Simulation summary

Calculations on LaCu2InO4 (C2/m) with r²SCAN (remark: without LO-TO splitting) yield a highest-frequency Γ mode without LO–TO splitting of 664 1/cm.
With rSCAN, we obtain for the neutral point defect Te_Se in ZrSeTe (P-6m2, hexagonal) (24-atom cell) an electronic density of states near the Fermi level (within about 0.4 eV) of 0.396 states/eV per atom.
With LDA, we obtain for the point defect C_Ge in ordered Ge0.125Si0.875 (R3, rhombohedral) (1 in 4) (remark: doubtful: it includes the strain energy of another functional's geometry) a ΔE_sub of 1.10 eV.
Calculations on Ge substituting for Sb in Li2AgSb (Cmcm) (1 in 8) with WC (remark: doubtful: it includes the strain energy of another functional's geometry) yield a ΔE_sub of 1.02 eV.
Calculations on the (11-20) GeSnSTe surface (R3m, rhombohedral) (6.3 Å film) with LDA yield an electron affinity χ of 4.45 eV.
With GGA-PBEsol, we obtain for Na (R-3m) a unit-cell edge length a of 5.900 Å, a lattice constant c of 3.608 Å, a ρ of 1.053 g/cc, a mean nearest-neighbour distance of 3.608 Å and a mean interatomic distance between sodium and its 8 nearest neighbouring atoms of 3.611 Å. When Na (β, bcc, Im-3m) is measured, the density is 0.97 g/cm³ (293 K).
Calculations on the (001) LaIrSi-type BaPtAs surface (6.8 Å film) with GGA-PBE yield a surface energy σ of 0.59 J m-2.
Calculations on TiGe2O6 (C2, monoclinic) with GGA-PBE yield an average electron effective mass of 1.43 mₑ.
Calculations on the point defect O_N (next to 4 Ga) in Ga5AlN3P3 (P3m1, trigonal) (1 in 12) with SevenNet-l3i5 (machine-learned potential) yield a ΔE_sub of -1.91 eV.
Calculations on S substituting for N (site 2 of 2) in beta-Sn3N4 (P63/m) (1 in 16) with r²SCAN+rVV10 (remark: doubtful: it includes the strain energy of another functional's geometry) yield a ΔE_sub of 0.16 eV.
Calculations on Ba2NaAgCu2O4 (P-1) with r²SCAN yield a bulk modulus of 46 GPa.
Calculations on a (100) slab of manganese arsenide (MnAs) (Pnma, orthorhombic) (5.4 Å film) with GGA-PBEsol yield a mean nearest-neighbour distance of 2.422 Å, a film thickness measured between the outermost atomic centers of 5.074 Å and a separation of the closest pair of atoms of 2.414 Å.
Calculations on the neutral point defect O_i in ordered Mg0.25Zn0.75O (P3m1, trigonal) (32-atom cell) with LDA yield a largest displacement of a host atom of 0.849 Å.
Calculations on the (11-20) Y2ScInN4 surface (R-3m, rhombohedral) (5.0 Å film) with GGA-PBEsol yield an electron affinity χ of 2.73 eV.
With HSE06@PBE, we obtain for the (100) t-hafnium oxide surface (5.3 Å film) a calculated min. direct gap of 4.215 eV. Experiment gives bulk HfO2 (phase not stated) a smallest direct gap of 5.9 eV.
Calculations on ThRh2Si2 (I4/mmm, tetragonal) with GGA-PBEsol yield an electronic density of states near the Fermi level (within about 0.2 eV) of 0.513 states/eV per atom.